DFT-PBEsol predicts that trigonal Fe5Ge in P-3m1 has a transverse speed of sound in a polycrystal of 2.971 km/s and an elastic Debye temperature of 444.5 K.

DFT-r2SCAN gives monoclinic AcLaSeTe3Tl2 in Pm a transverse speed of sound in a polycrystal of 1.557 km/s and an elastic Debye temperature of 152.9 K.

MACE-MPA-0 (machine-learned potential) predicts that tetragonal Ir8MnRe in P4/m has a transverse speed of sound in a polycrystal of 3.156 km/s and an elastic Debye temperature of 429.4 K.

DFT-PBEsol gives trigonal Co3IrNi2 in P3m1 a transverse speed of sound in a polycrystal of 3.162 km/s and an elastic Debye temperature of 468.1 K.

DFT-PBEsol predicts that orthorhombic Bi2CaO4 in Fdd2 has a transverse speed of sound in a polycrystal of 1.956 km/s and an elastic Debye temperature of 259.1 K.

HSEsol predicts that monoclinic LaNa2S4Sb in P2/m has a transverse speed of sound in a polycrystal of 2.657 km/s and an elastic Debye temperature of 306.5 K.

DFT-PBEsol gives monoclinic HfNbSn2TaZr in C2 a transverse speed of sound in a polycrystal of 1.985 km/s and an elastic Debye temperature of 243.2 K.

PET-OMat-S (machine-learned potential) gives Mo2As2P in Cm a transverse speed of sound in a polycrystal of 3.085 km/s and an elastic Debye temperature of 395.6 K.

SevenNet-l3i5 (machine-learned potential) gives Ta2RuCo2Ni3 in Amm2 a transverse speed of sound in a polycrystal of 2.266 km/s and an elastic Debye temperature of 325.3 K.

PET-MAD-S 1.6 (machine-learned potential) predicts that triclinic Cl8KNa2Pb2 in P-1 has a transverse speed of sound in a polycrystal of 1.343 km/s and an elastic Debye temperature of 141.8 K.

MACE-MPA-0 (machine-learned potential) predicts that monoclinic ordered CaAs1.75P0.25 in Cm has a transverse speed of sound in a polycrystal of 2.417 km/s and an elastic Debye temperature of 283.2 K.

PET-OMat-S (machine-learned potential) gives Sc2Pd3PtZn3 in Cm a transverse speed of sound in a polycrystal of 2.054 km/s and an elastic Debye temperature of 273.1 K.